Compound, Space group, Functional, Result
Ga2MgS3Se, "P1, no. 1", r2SCANh, theoretical band gap E_g 3.7 eV
MgPbS3Se3Sn4, "P2/m, no. 10", vdW-DF2, electron effective mass m* 0.23 mₑ